Simulation summary

Ge2SnClF7 (space group Cm, no. 8) by r2SCAN+rVV10 => mean atomic volume 16.9 Å^3/atom
Mg-Rh-Ag compound Mg4RhAg3 (space group P4/mmm, no. 123) by LDA => mean atomic volume 16.2 Å^3/atom
SmPdZn (space group P-62m) by optPBE-vdW => mean atomic volume 21.5 Å^3/atom
L12 PtAu3 by r2SCAN => mean atomic volume 16.9 Å^3/atom